Simulation summary

## CuAuRe2O8 [I-4]
PBEsol results
heat of formation: -1.1 eV/atom

## phenacite-type germanium(IV) nitride
PW91 results
heat of formation: 0.0 eV/atom
measured: Ge3N4 (phase not stated): formation enthalpy = -15.1 kcal/mol (298 K)

## Pd4S (tetrapalladium sulfide) [P-421c, No. 114]
SCAN results
remark: doubtful: it includes the strain energy of another functional's geometry
heat of formation: -0.2 eV/atom
measured: formation enthalpy = -67 kJ/mol (298 K)

## Y2Ni5Cu5 [Pmmm, No. 47]
PBE results
heat of formation: -0.3 eV/atom